compound  symmetry  case  method  remark  result
tetragonal Na₅GdMo₄O₁₆  I4₁/a  -  r²SCAN and HSE06  -  strongest infrared line wavenumber 767 cm⁻¹; intensity of the strongest IR band 4901 km/mol; IR intensity summed over all modes 15207 km/mol; frequency of the highest polar LO mode 951 cm⁻¹
Ca2Nb2O7  P21  -  r2SCAN meta-GGA  -  Raman shift Δν̃ of the most intense peak 75 cm⁻¹; percent area of the most intense Raman band 9; scattering efficiency of the most intense Raman band 200 ×10⁻⁹ per cm per sr; total Raman scattering efficiency 2100 ×10⁻⁹ per cm per sr; average electronic dielectric constant 4.47
orthorhombic Y₂P₄O₁₃  C222₁  conduction electrons  r²SCAN + SOC  -  maximum power factor divided by relaxation time at 300 K 3.1 ×10¹⁰ W/(m K² s); maximum power factor divided by relaxation time at 600 K 7.9 ×10¹⁰ W/(m K² s); maximum power factor divided by relaxation time at 900 K 11 ×10¹⁰ W/(m K² s)
Ti(IO3)4  P-1  at 300 K  r²SCAN+rVV10  -  lattice contribution to the thermal conductivity parallel to a 2.4 W/(m·K); phonon thermal conductivity along b 1.4 W/(m·K); κ_lat (c axis) 1.5 W/(m·K)
monoclinic Sr₂CdUO₆  P2₁/c  -  r2SCAN meta-GGA  -  rms vibrational amplitude of U in the a direction at 298 K 0.064 angstrom; r.m.s. amplitude of vibration of uranium parallel to the b axis at 298 K 0.062 angstrom; root-mean-square displacement of uranium along the c axis at 298 K 0.064 angstrom; rms vibrational amplitude of O in the a direction at 298 K 0.101 angstrom; r.m.s. amplitude of vibration of oxygen parallel to the b axis at 298 K 0.101 angstrom; root-mean-square displacement of oxygen along the c axis at 298 K 0.104 angstrom
tetragonal LaAgTiO₄  P4/nmm  -  r2SCAN meta-GGA  -  average longitudinal optical (LO) phonon energy 55 meV
AgAl5Te8  P-42m  -  r²SCAN+rVV10  -  average frequency weighted by the Ag partial VDOS 82 cm⁻¹; average frequency weighted by the Al partial VDOS 275 cm⁻¹; average frequency weighted by the Te partial VDOS 103 cm⁻¹
orthorhombic Ba₅In₄Te₄S₇  Imm2  -  r²SCAN and r²SCAN+rVV10  -  frequency of the highest polar LO mode 356 cm⁻¹
monoclinic CaLaCoNbO₆  Pc  T/K = 300  r²SCAN+U  -  phonon thermal conductivity (κph) 2.9 W/(m·K); phonon thermal conductivity of the isotopically pure crystal 2.9 W/(m·K); lattice thermal conductivity at a grain size of 100 nm 2.2 W/(m·K); lattice component of thermal diffusivity 1.1 mm²/s; constant-volume volumetric heat capacity ρc_v 2.69 MJ/(m³ K); specific-heat-weighted anharmonic phonon linewidth in percent of frequency 3.0
orthorhombic cobalt phosphosulfide  Pbca  -  r2SCAN meta-GGA  -  specific heat cv at 298 K 0.497 J/g·K
thortveitite-type indium germanate  C2/m  inner-shell 3d5/2 electrons of Ge atoms  HSE06 hybrid DFT  -  binding energy EB (E_VBM = 0) 28.03 eV
orthorhombic SrCaZnSbAs  Cmc2₁  -  r²SCAN+rVV10  -  calculated smallest direct gap 1.04 eV; calculated Eg (with SOC) 0.60 eV
tetragonal Al₂SiS  I-42d  -  r2SCAN meta-GGA  -  average longitudinal optical (LO) phonon energy 49 meV
cubic Sc₃InO  Pm-3m  -  r2SCAN meta-GGA  -  r.m.s. band velocity at the Fermi level 0.35 ×10⁶ m/s; logarithmic average phonon frequency ω_log 25 meV; Allen–Dynes root-mean-square phonon frequency ω2 29 meV; EPC constant λ × second moment of the phonon energy ⟨ω²⟩ 300 meV²; phonon energy at which the cumulative electron-phonon coupling λ(ω) reaches half its total 27 meV; ħω_max 56 meV
monoclinic BiInAl₂S₆  C2/c  conduction electrons  HSE06 + SOC  -  Seebeck coefficient at 300 K and a carrier concentration of 1e+18 cm⁻³ -536 uV/K; Seebeck coefficient at 300 K and a carrier concentration of 1e+19 cm⁻³ -340 uV/K; Seebeck coefficient at 300 K and a carrier concentration of 1e+20 cm⁻³ -158 uV/K; Seebeck coefficient at 300 K and a carrier concentration of 1e+21 cm⁻³ -40 uV/K
rutile MnF2  P42/mnm  -  r²SCAN+U  -  phonon free energy at 50 K 44 meV/atom; phonon free energy at 100 K 42 meV/atom; phonon free energy at 200 K 29 meV/atom; phonon free energy at 298 K 6 meV/atom; phonon free energy at 600 K -105 meV/atom; phonon free energy at 1000 K -309 meV/atom
Fe2O(PO4)  C2/c  at 300 K  r²SCAN+U  -  third-order force as a percentage of the second-order force for classical thermal displacements 15; % of heat-carrying phonon scattering from 4ph processes 17; coherences' conductivity κC as a percentage of total lattice thermal conductivity 16
BaSr2MgSi2O8  P-3m1  -  r2SCAN meta-GGA  -  static dielectric constant κ 15.5
moganite (silica)  -  conduction electrons  r²SCAN + SOC  -  Seebeck coefficient at 600 K and a carrier concentration of 1e+18 cm⁻³ -494 uV/K; Seebeck coefficient at 600 K and a carrier concentration of 1e+19 cm⁻³ -299 uV/K; Seebeck coefficient at 600 K and a carrier concentration of 1e+20 cm⁻³ -124 uV/K
hexagonal WMo₃Se₈  P-6m2  -  r²SCAN and r²SCAN+rVV10  -  ε∞ 12.6; ε0 − ε∞ 0.26; refraction index 3.55; double refraction 1.366; reflectance in the transparent region below the gap 0.314; clamped-ion polarisability 47.0 Å³ per formula unit
orthorhombic barium monogermanide  Cmcm  conduction electrons  r²SCAN + SOC  The undoped crystal's own electrons and holes change the coefficient by 10 μV/K or more up to 10²¹ per cm³ at 300 K, up to 10²¹ at 600 K and up to 10²¹ at 900 K, and the second set's often at heavier doping and lower temperature too. Those values hang on the overlap, and on giving electrons and holes the same relaxation time. r2SCAN can close a real gap. HSE06 gives these bands no gap  maximum power factor divided by relaxation time at 300 K 3.0 ×10¹⁰ W/(m K² s); maximum power factor divided by relaxation time at 600 K 12 ×10¹⁰ W/(m K² s); maximum power factor divided by relaxation time at 900 K 21 ×10¹⁰ W/(m K² s)
Ba2Mg2P3  C2/m  electrons  HSE06 + SOC  -  maximum power factor divided by relaxation time at 300 K 9.0 ×10¹⁰ W/(m K² s); maximum power factor divided by relaxation time at 600 K 17 ×10¹⁰ W/(m K² s); maximum power factor divided by relaxation time at 900 K 23 ×10¹⁰ W/(m K² s)
triclinic Ag₃Cu₃P₂S₈  P1  p-type carriers  r²SCAN + SOC  -  Seebeck coefficient at 600 K and a carrier concentration of 1e+18 cm⁻³ 620 uV/K; Seebeck coefficient at 600 K and a carrier concentration of 1e+19 cm⁻³ 423 uV/K; Seebeck coefficient at 600 K and a carrier concentration of 1e+20 cm⁻³ 240 uV/K; Seebeck coefficient at 600 K and a carrier concentration of 1e+21 cm⁻³ 114 uV/K
orthorhombic bismuth selenochloride  Pnma  T/K = 300  r²SCAN+rVV10  -  phonon thermal conductivity (κph) 1.3 W/(m·K); phonon thermal conductivity of the isotopically pure crystal 1.3 W/(m·K); lattice thermal conductivity at a grain size of 100 nm 1.1 W/(m·K); lattice component of thermal diffusivity 0.84 mm²/s; constant-volume volumetric heat capacity ρc_v 1.51 MJ/(m³ K); specific-heat-weighted anharmonic phonon linewidth in percent of frequency 4.2